Task: estimate the r2SCAN shifted to the HSE06 gap + spin-orbit coupling result for K$_2$PbGeCl$_6$ in R3.
Answer: real part of the refractive index at 589 nm with the electric field perpendicular to c 2.02 and index of refraction along c at a wavelength of 589 nm 1.96

Task: estimate the r2SCAN+U+rVV10 shifted to the HSE06 gap result for KMnCrCl$_6$ in P$\bar{3}$1c.
Answer: real part of the refractive index at 589 nm with the electric field perpendicular to c 1.81 and index of refraction along c at a wavelength of 589 nm 1.78